First-principles data

Within LC-ωPBE-D3(BJ)/SMD//B3LYP-D4, H2O2-induced Ge–Si bond oxidation in aqueous medium for a cluster mimicking SiGe beneath a native oxide film (Ge(OSiH3)2(SiH3)-SiH3) (3 more waters included explicitly, 1 mol dm⁻³ etchant, oxidation proceeds stepwise) (remark: this method missed its lab check) is found to have a G(INT1) − G(separated reactants) at 25 °C with the bond intact of 83.1 kJ mol⁻¹, a G_IM2 − ΣG(isolated reactants) at 25 °C (bond-cleaved intermediate with the vacated site unoccupied) of 84.5 kJ mol⁻¹ and a Gibbs energy of the third transition state relative to the separated reactants (Ge-O forms, O-O breaks and 2 H transfers, 25 °C) of 114.1 kJ/mol.